DFT results

formula & space group & case & method & result \\
\hline
CdHg2Zn2Se5 & I-4m2 & -2% biaxial strain in the (001) plane & Stillinger-Weber (force field) & lowest optical phonon at the zone centre (negative if imaginary) 40.16 cm⁻¹ \\
TaPt5 & C2/m & - & EAM (force field) & lowest optical phonon at the zone centre (negative if imaginary) 69.09 cm⁻¹ \\
Sr2Mg2HfScPd4 & C222 & - & PBEsol & lowest optical phonon at the zone centre (negative if imaginary) 71.21 cm⁻¹ \\
Ir5Pt3 & P4/mmm & P = 2.5 GPa & r²SCAN & lowest optical phonon at the zone centre (negative if imaginary) 50.41 cm⁻¹ \\
AuCu5Sn2 & I4/mmm & - & PBEsol & lowest optical phonon at the zone centre (negative if imaginary) 26.79 cm⁻¹; resistivity from phonons at 300 K (in the basal plane) 8.910 μΩ cm; resistivity from phonons at 300 K (along c) 9.660 μΩ cm; electron-phonon coupling constant λ 0.419; electrons' mean free path at 300 K 9.983 nm \\
stannite CZGSe & - & (001) in-plane biaxial strain of -2% & r²SCAN & lowest optical phonon at the zone centre (negative if imaginary) 61.54 cm⁻¹ \\
GaGeO3 & P-31m & - & PBEsol & lowest optical phonon at the zone centre (negative if imaginary) 168.3 cm⁻¹; mean electronic relative permittivity 4.008; mean lattice thermal conductivity at 300 K 31.95 W/(m K); lattice thermal conductivity across the c axis at 300 K 38.44 W/(m K); mean lattice thermal conductivity at 300 K with a single isotope of each element 32.70 W/(m K); long-wavelength refractive index (mean over directions) 2.002 \\
Zr2SSeTe2 & P3m1 & at 1 GPa & rVV10 & lowest optical phonon at the zone centre (negative if imaginary) 27.80 cm⁻¹ \\